Computed values

| Crystal | Case | Functional | Zero-point vibrational energy (ZPVE) [eV] |
|---|---|---|---|
| gaseous SeH(hmds)⁺ | doublet, cation of: (bis(trimethylsilyl)amido)hydridoselenium | ωB97X-D3(BJ) | 6.523 |
| gaseous CoCp(PMe3)⁺ | quartet, cation of: (cyclopentadienyl)(trimethylphosphine)cobalt | ωB97X-D3(BJ) | 5.458 |